crystal	space group	system	functional	remark	substitution energy [eV]
chalcopyrite ZnGeAs₂	I4̄2d	Pt on the Ge site (Pt_Ge), site fraction 1/8	DFT-r2SCAN	-	0.9
Pd₃AuBi₆Sb₂	R3̄	Zn on the Au site (Zn_Au), site fraction 1/4	optB88-vdW	doubtful: it includes the strain energy of another functional's geometry	0.4
Sc₂BiS	R3̄m	Se on the S site (Se_S), site fraction 1/7	PET-MAD-S 1.6 (machine-learned potential)	-	0.5
GaBiTe₂	R3̄m	P on the Te site (P_Te), site fraction 1/14	PET-OMAD-S (machine-learned potential)	-	0.5
TaSi₄C₅	P3m1	Sb on the Ta site (Sb_Ta), site fraction 1/4	DFT-r2SCAN	-	3.3
Ni3Sn-type Ti₃In	-	Cd on the Ti site (Cd_Ti), site fraction 1/18	DFT-PBEsol	-	0.5
LiSb3O8	P21/c	Mg substituting for Li, 1 in 4	DFT (LDA)	doubtful: it includes the strain energy of another functional's geometry	-2.1
InCuHfSe₃	Cmcm	Zn on the In site (Zn_In), site fraction 1/6	DFT-HSE06	doubtful	1.3
Sc₆OsTe₂	P6̄2m	Br on the Te site (Br_Te), site fraction 1/6	SG4	doubtful: it includes the strain energy of another functional's geometry	1.1
Ga₄Al₃P₂As₅	R3m	In on the Ga site (In_Ga) (site 3 of 4), site fraction 1/12	SCAN+rVV10	doubtful: it includes the strain energy of another functional's geometry	0.4
NaLaHf₂O₆	Imm2	Sb on the Hf site (Sb_Hf), site fraction 1/8	PET-OMat-S (machine-learned potential)	-	7.2
CaTi₂O₄	Cmcm	Al on the Ti site (Al_Ti), site fraction 1/12	DFT (LDA)	doubtful: it includes the strain energy of another functional's geometry	0.4
Sc₂Pt₄AlSi	Amm2	Ag on the Pt site (Ag_Pt) (next to 2 Al, 4 Pt, 4 Sc and 1 Si), site fraction 1/24	MACE-MPA-0 (machine-learned potential)	-	1.7
Hf₄GaGeC₂	P6̄m2	Si on the C site (Si_C), site fraction 1/8	DFT-PBEsol	-	3.1
Li₂CuAsS₄	I4̄2m	O on the S site (O_S), site fraction 1/20	DFT-HSE06	-	-1.7
InHS	P1̄	Sb on the S site (Sb_S), site fraction 1/8	HSE06+D3(BJ)	doubtful: it includes the strain energy of another functional's geometry	2.9
Ti₂Sn₃S₆Se₄	P1̄	N on the S site (N_S) (next to 1 Ti), site fraction 1/12	HSE06+D3(BJ)	doubtful: it includes the strain energy of another functional's geometry	2.4
Zr₂WGe₂	P4/mbm	Hf on the Zr site (Hf_Zr), site fraction 1/12	DFT-r2SCAN	-	0.2
MgSc₃Au₂	Pmc2₁	Sn on the Mg site (Sn_Mg), site fraction 1/4	DFT-PBEsol	-	-0.4
Ti₂Hf₂MoC₅	R3̄m	Sc on the Hf site (Sc_Hf), site fraction 1/8	PET-MAD-S 1.6 (machine-learned potential)	-	0.5
AlB2-type TaB₂	P6/mmm	Nb on the Ta site (Nb_Ta), site fraction 1/8	DFT-PBEsol	-	-0.3
Hf3TiS5Se3	Cm	P substituting for Se (next to 2 Hf and 1 Ti), 1 in 9	r²SCAN+D3(BJ)	doubtful	2.2
Hf₂PtSe₃Te₃	-	Br on the Se site (Br_Se) (site 2 of 3) in a sheet, site fraction 1/9	PET-MAD-S 1.6 (machine-learned potential)	-	-0.6
AgSbGa₂S₅	-	Sn on the Sb site (Sn_Sb) in a sheet, site fraction 1/4	PET-OMat-S (machine-learned potential)	-	-0.5